* Pnma SrCO3(001) on Fd-3m ZnGa2O4(111): r²SCAN+rVV10 work of interfacial separation 1.82 J m⁻², d_min (film–substrate) 2.03 Å, interfacial dipole shift -1.74 eV
* film of YAlO3(100) [Pnma] on Y2O3(110) [Ia-3], coincidence cell 2: r²SCAN+rVV10 work of interfacial separation 1.84 J m⁻², d_min (film–substrate) 2.19 Å, interfacial dipole shift 1.37 eV